Calculated properties

| Crystal | Case | Functional | Remark | Result |
|---|---|---|---|---|
| bare α-Al2O3(0001) | O atom (bonded to C, and to Al of the surface) of intact adsorbed acetone, coverage 0.73 per nm² | r2SCAN ΔSCF on r2SCAN+rVV10 geometries | not checked against measurements | initial-state part of the O 1s shift (relative to O bonded to C in gaseous acetone) 2.47 eV |
| amorphous oxide with a metal composition of In:Ga:Zn = 1:1:2 | O vacancy (charge +1; the missing O was bonded to 2 In, 1 Ga and 1 Zn; nearest metals Ga at 1.9 Å, In at 2.1 Å, Zn at 2.5 Å, In at 2.7 Å and Ga at 3.0 Å) | hybrid DFT (HSE06) | not checked against measurements; a learned potential made the glass | Eq − ½(E_(q−1) + E_(q+1)) (> 0: charge state q never stable) 0.54 eV |
| ZrSiO4 in the amorphous state | reaction Si-O + H2O → Si-OH + H-O of one molecule with one Si-O bond, one site chosen for a low-lying TS, bond length 1.64 Å, attacked Si neighbors: 4 O, leaving O neighbors: 1 Si + 2 Zr, angles to the bond: 100°, 137° | PBE0-D3(BJ) on r2SCAN+rVV10 geometries | the same calculation in r2SCAN+rVV10 missed its lab check on reaction energies; a learned potential made the glass; other bonds change too; the search is unsure in glasses with a metal; the attacked bond doesn't fully break | E(product) − E(empty glass) − E(free molecule) -0.43 eV |
| monoclinic gallium sesquioxide | C interstitial (C_i), charge +4, Cs symmetry, local vibrational mode: the 2nd highest of 4 found about its light atoms | DFT (r2SCAN) | its lab check passed, but had no case like this; further local modes may be missing | Δω_harm (¹²C→¹³C at defect C) -38.6 cm⁻¹ |